r2SCAN+rVV10 run on hydrogen-passivated (2×1) reconstruction of the silicon (001) surface, outside the reaction site, reaction GeCl4(g) → GeCl3* + Cl* (dissociative adsorption) at the two atoms of one dimer (bare Si and bare Si), 2.36 nm² cell finished: Ge–Si distance for the bond formed in the reaction, in the product = 2.40 angstrom, Cl–Si distance for the bond formed in the reaction, in the product = 2.07 angstrom
r2SCAN+rVV10 run on otherwise H-covered Si(001)-2×1, with one Sb atom just under the site, reaction Ge2H6(g) → GeH3* + GeH3* (dissociative adsorption) at the two atoms of one dimer (bare Si and bare Si), 2.36 nm² cell finished: product Ge–Si distance for the shorter of the two bonds formed in the reaction = 2.37 angstrom, larger of the two new germanium–silicon bond lengths in the product structure = 2.38 angstrom
r2SCAN+rVV10 run on Si(001)-(2×1) with spectator H adatoms and a single P atom buried directly below the reaction site, reaction Ge2H6(g) → GeH3* + GeH3* (dissociative adsorption) at the two atoms of one dimer (bare Si and bare Si), 2.36 nm² cell finished: product Ge–Si distance for the shorter of the two bonds formed in the reaction = 2.37 angstrom, larger of the two new germanium–silicon bond lengths in the product structure = 2.38 angstrom
r2SCAN+rVV10 run on clean Si(001)-2×1, with one C atom in the nearest like top site that isn't bonded to the site, reaction GeH4(g) → GeH3* + H* (dissociative adsorption) at the two atoms of one dimer (bare Si and bare Si), 2.36 nm² cell finished: Ge–Si distance for the bond formed in the reaction, in the product = 2.37 angstrom, H–Si distance for the bond formed in the reaction, in the product = 1.49 angstrom
r2SCAN+rVV10 run on clean Si0.5Ge0.5(001)-2×1, strained to the lattice of Si (−2.0%), reaction GeH4(g) → GeH3* + H* (dissociative adsorption) at the two atoms of one dimer (bare Si and bare Si), 2.36 nm² cell (remark: one random arrangement of the alloy) finished: Ge–Si distance for the bond formed in the reaction, in the product = 2.37 angstrom, H–Si distance for the bond formed in the reaction, in the product = 1.49 angstrom